DFT results

HISS gives UBi2O6 in P-3m1, #164 a calculated bandgap energy of 3.93 eV.

HSE gives a (010)-oriented surface of AgCu5 in Cmmm, #65 (film thickness 16.4 Å) a calculated bandgap energy of 0.00 eV.

HSE predicts that Rh8Pd in I4/mmm, #139 has a calculated bandgap energy of 0.00 eV.

GGA-PBEsol gives a (010)-oriented surface of TaNbMoP3 in Amm2, #38 (film thickness 9.8 Å) a calculated bandgap energy of 0.00 eV.

HISS gives FrAgSnCl2F4 in C2, #5 a calculated bandgap energy of 5.25 eV.

DD-RSH-CAM predicts that TlLaCu2Cl6 in R-3, #148 has a calculated bandgap energy of 6.05 eV.

GGA-PBEsol predicts that KScSe2 in R-3m, #166 has a calculated bandgap energy of 1.25 eV.

HSEsol predicts that a (110)-oriented surface of V2Cr2GaSe8 in Imm2, #44 (film thickness 10.1 Å) has a calculated bandgap energy of 1.26 eV.